yttrium(III) telluride (space group R3̄m) | GGA-PBE | magnetization M 0.00 μB per atom
CaTi₂Se₄ (space group C2/m) | r²SCAN | magnetization M 0.29 μB per atom
CrVO4 (space group Pnc2) | r²SCAN | magnetization M 0.50 μB per atom
double perovskite barium lutetium tantalate | r2SCANh | magnetization M 0.00 μB per atom
cesium metagermanate (space group Cmcm) | r2SCAN+U | magnetization M 0.00 μB per atom
Na₂CdH₄ (space group Fd3̄m) | r²SCAN | magnetization M 0.00 μB per atom
VRh₃Ge₂ (space group Pmc2₁) | r²SCAN | magnetization M 0.44 μB per atom
Ta2Fe3Co (space group P63/mmc) | GGA-PBE | magnetization M 0.00 μB per atom